First-principles data

1. hexagonal Co₅Ge₃(101̄1) surface in P6₃/mcm, 7.4 Å thick film: HSE06 calculated band gap Eg 0.00 eV